Computed values

IrRhPt4Al8 [P2/m]; LDA (remark: doubtful: it includes the strain energy of another functional's geometry); heat of formation: -1.05 eV per atom
C4H8N2Te4 [C2/m]; HSE06+D3(BJ); heat of formation: 0.19 eV per atom
Ba2AsH [No. 129]; vdW-DF3-opt2; heat of formation: -0.97 eV per atom
KCdCl2Br [P4/mmm]; HSE06; heat of formation: -1.46 eV per atom
Sc2Co3Fe [P63/mmc]; HSE06 (remark: doubtful); heat of formation: -0.30 eV per atom
Ta2PdNiSi4 [Pm]; SCAN+rVV10; heat of formation: -0.33 eV per atom
CaGeCl4 [No. 12]; r2SCAN-L (remark: doubtful: it includes the strain energy of another functional's geometry); heat of formation: -1.71 eV per atom
Cr3CP [No. 63]; SevenNet-0 (machine-learned potential); heat of formation: -0.36 eV per atom
Ta2Nb2SiC2 [No. 160], R3m order with 21% unlike pairs; PBEsol; heat of formation: -0.51 eV per atom
TaPd7 [I4/mmm]; PBEsol; heat of formation: -0.34 eV per atom
La5Ag4Sn [No. 123]; AM05 (remark: doubtful: it includes the strain energy of another functional's geometry); heat of formation: -0.25 eV per atom
V7Mo [P4/mmm]; SevenNet-0 (machine-learned potential); heat of formation: -0.05 eV per atom